Calculated properties

TcBeGa2 (I4/mmm)
functional: r²SCAN
formation energy per atom: -0.17 eV atom⁻¹

rhombohedral Ba2NiTiO6 (R-3m, rhombohedral)
functional: r²SCAN+rVV10
V/N: 13.0 Å³ per atom

Ta2Ir3ZnSb3 (Imm2)
functional: HSE
formation energy per atom: -0.65 eV atom⁻¹

IrSbTe (Pmn21)
functional: r²SCAN+rVV10
computed direct band gap: 1.23 eV